Computed values

Ca2SnO4 (space group Pbam), (111) surface by r2SCAN => adsorption energy of H on an anion -0.11 eV
Li₃CrV₂O₆ (space group C2/m, #12), (100) face by r2SCAN+U+rVV10 => adsorption energy of H on an anion 0.50 eV
Mg₂VO₃ (space group P3̄m1, #164), (101̄2) face by r2SCAN+U => adsorption energy of H on an anion 1.71 eV
double perovskite Ba2NiMoO6 (space group Fm-3m), (001) surface, on: anion by r2SCAN+U => adsorption energy of H on an anion -0.57 eV